DFT results

We ran LAK on r2SCAN geometries on an O atom (bonded to 1 Ga and 2 Zn; 3.00 Å from the defect) at an O vacancy with one H 2.1 Å away (charge -1; as H on metal; the missing O was bonded to 1 Ga and 3 Zn; the metals nearest to the vacant site are Ga at 1.7 Å, Zn at 1.8 Å, Zn at 2.0 Å, Zn at 2.6 Å and Zn at 2.7 Å) in a-InGaZnO4 obtained at a quenching rate of 270 K ps⁻¹ (remark: such values missed their lab check; a learned potential made the glass; it may ionize in a larger cell; metals trap two of the electrons, and in HSE06 such forms are almost never as stable as charge +1; includes a lasting rearrangement of the glass) and found that its oxygen-17 quadrupolar coupling C_Q is -4.06 MHz. We ran ωB97M-V/SMD//B3LYP-D4 on the first transition state in the aqueous cleavage of the Si-N bond of Si(NHSiH3)(NH2)2-NHSiH3 (a cluster model of silicon nitride) by HO2⁻ (keeping its O-O bond) (3 further explicit waters, etchant at 1 mol/L, associative path; at this point: Si-O forms) and found that its Wiberg index of the scissile Si–N bond to the leaving group is 0.77, its charge of the central Si in Knizia's intrinsic atomic orbital scheme is 1.71 e, its IAO charge on the leaving N is -1.17 e and its Wiberg bond index of the forming Si–O bond is 0.17.